Tc4LaSi2 (space group Cmmm) by r²SCAN -> magnetic moment per atom 0.0 μ_B/atom
AuCuH2S2 (space group P2/c) by r2SCAN+D4 -> enthalpy of formation -0.1 eV/atom